Calculated properties

PBEsol gives Ta4RhIn in I422 a computed energy band gap of 0.00 eV.
optPBE-vdW gives monoclinic C5H4N2Se2 in P21/m, No. 11 (at 0.5 gigapascals) a computed energy band gap of 0.00 eV.
PBEsol gives orthorhombic FePd3Pt5 in Imm2, No. 44 (ferromagnetic (001) planes stacked antiferromagnetically) a computed energy band gap of 0.00 eV.
HSE06+D3(BJ) predicts that trigonal Ti4SnSe10 in P-3m1, No. 164 (remark: doubtful) has a computed energy band gap of 0.34 eV.
HSE06 gives hexagonal CsVCl3 in P63/mmc, No. 194 (+1.5% biaxial strain in (0001), no Poisson relaxation) (remark: doubtful: the run may have ended in a false, metastable or unconverged electronic or spin state) a computed energy band gap of 0.00 eV.
HISS+SOC predicts that h-W2N3 has a computed energy band gap of 0.00 eV.
r2SCAN predicts that arsenopyrite-type IrN2 (under uniaxial strain of +1% in the [010] direction) has a computed energy band gap of 0.44 eV.
rVV10 gives C4H4S2 in P21 a computed energy band gap of 1.68 eV.
r2SCANh gives tetragonal Mg2NF in I41/amd, No. 141 a computed energy band gap of 3.63 eV.
LC-ωPBE predicts that α-SnS (under biaxial strain of +0.8% in the (001) plane) has a computed energy band gap of 5.43 eV. Experimentally, unstrained SnS (Pnma) has a band gap of 1.1 eV.
GW (G₀W₀@r2SCAN) gives tetragonal Tl4CdHgSi2S8 in P-42m, No. 111 a computed energy band gap of 2.05 eV.
LDA gives tetragonal Ca2HfO4 in I4/mmm, No. 139 a computed energy band gap of 3.41 eV.